DFT results

With r²SCAN linear response, we obtain for cubic Co3ZnN (Pm-3m, no. 221) (transition: Curie) a linear-response mean-field estimate of the Curie point of 610 K, a Curie-Weiss temperature from linear response of 610 K and a spin-wave bandwidth (linear response) of 409 meV.
Calculations on MnCo3Ge2 (P-3m1) (transition: Curie) with r²SCAN linear response yield a linear-response mean-field estimate of the Curie point of 1271 K, a Curie-Weiss temperature from linear response of 1041 K, a spin-wave bandwidth (linear response) of 618 meV and a linear-response spin-wave stiffness constant of 479 meV Å².
With r²SCAN+U linear response, we obtain for orthorhombic GdNi (Cmcm, no. 63) (transition: Curie) a linear-response mean-field estimate of the Curie point of 270 K, a Curie-Weiss temperature from linear response of 270 K, a spin-wave bandwidth (linear response) of 27 meV and a linear-response spin-wave stiffness constant of 62 meV Å². In experiments on GdNi (Cmcm), the Curie-Weiss temperature is 77 K.
Calculations on orthorhombic CoPd2 (Immm, no. 71) (transition: Curie) with r²SCAN linear response yield a linear-response mean-field estimate of the Curie point of 1034 K, a Curie-Weiss temperature from linear response of 1034 K, a spin-wave bandwidth (linear response) of 264 meV and a linear-response spin-wave stiffness constant of 704 meV Å².
With r²SCAN linear response, we obtain for Heusler Co2MnGa (Fm-3m, no. 225) (transition: Curie) a linear-response mean-field estimate of the Curie point of 595 K, a Curie-Weiss temperature from linear response of 479 K and a spin-wave bandwidth (linear response) of 434 meV.